Calculated properties

compound & symmetry & functional & result \\
\hline
Ba6Fe8S15 & I4/m & DFT (r2SCAN) & rms displacement along one axis at 298 K (Ba) 0.116 Å; rms displacement along one axis at 298 K (Fe) 0.103 Å; rms displacement along one axis at 298 K (S) 0.110 Å \\
InWO4 & #65 & r2SCAN+U & rms displacement along one axis at 298 K (In) 0.062 Å; rms displacement along one axis at 298 K (W) 0.055 Å; rms displacement along one axis at 298 K (O) 0.076 Å \\
CsRb2SiF7 & #127 & DFT (r2SCAN) & rms displacement along one axis at 298 K (Cs) 0.146 Å; rms displacement along one axis at 298 K (Rb) 0.134 Å; rms displacement along one axis at 298 K (Si) 0.107 Å; rms displacement along one axis at 298 K (F) 0.152 Å \\
Bi2SnTe4 & #166 & r2SCAN+rVV10 & rms displacement along one axis at 298 K (Bi) 0.121 Å; rms displacement along one axis at 298 K (Sn) 0.121 Å; rms displacement along one axis at 298 K (Te) 0.106 Å \\
SrZnAs2O7 & #14 & DFT (r2SCAN) & rms displacement along one axis at 298 K (Sr) 0.095 Å; rms displacement along one axis at 298 K (Zn) 0.090 Å; rms displacement along one axis at 298 K (As) 0.077 Å; rms displacement along one axis at 298 K (O) 0.102 Å \\
NiTeO4 & Imma & r2SCAN+U & rms displacement along one axis at 298 K (Ni) 0.076 Å; rms displacement along one axis at 298 K (Te) 0.066 Å; rms displacement along one axis at 298 K (O) 0.081 Å \\
CuIn2PS2 & I-4m2 & DFT (r2SCAN) & rms displacement along one axis at 298 K (Cu) 0.136 Å; rms displacement along one axis at 298 K (In) 0.102 Å; rms displacement along one axis at 298 K (P) 0.098 Å; rms displacement along one axis at 298 K (S) 0.097 Å \\
johachidolite (CaAlB3O7) & - & DFT (r2SCAN) & rms displacement along one axis at 298 K (Ca) 0.089 Å; rms displacement along one axis at 298 K (Al) 0.056 Å; rms displacement along one axis at 298 K (B) 0.058 Å; rms displacement along one axis at 298 K (O) 0.062 Å \\
LaPdIn2 & #63 & DFT (r2SCAN) & rms displacement along one axis at 298 K (La) 0.102 Å; rms displacement along one axis at 298 K (Pd) 0.104 Å; rms displacement along one axis at 298 K (In) 0.101 Å \\
Ta3W & #71 & DFT (r2SCAN) & rms displacement along one axis at 298 K (Ta) 0.058 Å; rms displacement along one axis at 298 K (W) 0.055 Å \\
high-pressure orthorhombic FeP4 & - & DFT (r2SCAN) & rms displacement along one axis at 298 K (Fe) 0.050 Å; rms displacement along one axis at 298 K (P) 0.059 Å \\
Na3Li3In2F12 garnet & - & DFT (r2SCAN) & rms displacement along one axis at 298 K (Na) 0.135 Å; rms displacement along one axis at 298 K (Li) 0.124 Å; rms displacement along one axis at 298 K (In) 0.099 Å; rms displacement along one axis at 298 K (F) 0.128 Å \\
ErScS3 & #62 & DFT (r2SCAN) & rms displacement along one axis at 298 K (Er) 0.102 Å; rms displacement along one axis at 298 K (Sc) 0.087 Å; rms displacement along one axis at 298 K (S) 0.097 Å \\
Ba3YRhO6 & #167 & DFT (r2SCAN) & rms displacement along one axis at 298 K (Ba) 0.079 Å; rms displacement along one axis at 298 K (Y) 0.065 Å; rms displacement along one axis at 298 K (Rh) 0.060 Å; rms displacement along one axis at 298 K (O) 0.085 Å \\
BI3 & #176 & r2SCAN+rVV10 & rms displacement along one axis at 298 K (B) 0.174 Å; rms displacement along one axis at 298 K (I) 0.204 Å \\
EuCO3 & Pnma & DFT (r2SCAN) & rms displacement along one axis at 298 K (Eu) 0.090 Å; rms displacement along one axis at 298 K (C) 0.088 Å; rms displacement along one axis at 298 K (O) 0.108 Å \\
CsGdZnTe3 & #63 & r2SCAN+rVV10 & rms displacement along one axis at 298 K (Cs) 0.160 Å; rms displacement along one axis at 298 K (Gd) 0.115 Å; rms displacement along one axis at 298 K (Zn) 0.134 Å; rms displacement along one axis at 298 K (Te) 0.117 Å \\
La3TaO7 & #2 & DFT (r2SCAN) & rms displacement along one axis at 298 K (La) 0.070 Å; rms displacement along one axis at 298 K (Ta) 0.062 Å; rms displacement along one axis at 298 K (O) 0.088 Å \\
MnGe2Te4 & #166 & r2SCAN+rVV10 & rms displacement along one axis at 298 K (Mn) 0.106 Å; rms displacement along one axis at 298 K (Ge) 0.122 Å; rms displacement along one axis at 298 K (Te) 0.111 Å \\
orthorhombic CaMnO3 & - & r2SCAN+U & rms displacement along one axis at 298 K (Ca) 0.075 Å; rms displacement along one axis at 298 K (Mn) 0.051 Å; rms displacement along one axis at 298 K (O) 0.074 Å \\
K2CdAu4S4 & Ibam & DFT (r2SCAN) & rms displacement along one axis at 298 K (K) 0.174 Å; rms displacement along one axis at 298 K (Cd) 0.160 Å; rms displacement along one axis at 298 K (Au) 0.161 Å; rms displacement along one axis at 298 K (S) 0.156 Å \\
Cs3MgH5 & #140 & DFT (r2SCAN) & rms displacement along one axis at 298 K (Cs) 0.179 Å; rms displacement along one axis at 298 K (Mg) 0.155 Å; rms displacement along one axis at 298 K (H) 0.244 Å \\
hexagonal BaAl2O4 & #173 & DFT (r2SCAN) & rms displacement along one axis at 298 K (Ba) 0.096 Å; rms displacement along one axis at 298 K (Al) 0.077 Å; rms displacement along one axis at 298 K (O) 0.117 Å \\
Sr2B2O5 & P21/c & DFT (r2SCAN) & rms displacement along one axis at 298 K (Sr) 0.088 Å; rms displacement along one axis at 298 K (B) 0.087 Å; rms displacement along one axis at 298 K (O) 0.104 Å \\